First-principles data

## (001) NiHfSc surface (Pnma, No. 62), 7.6 Å thick
HSE results
theoretical band-gap energy: 0.00 eV

## YbPtSb (F-43m), (110) surface, 11.5 Å film
HISS results
theoretical band-gap energy: 0.00 eV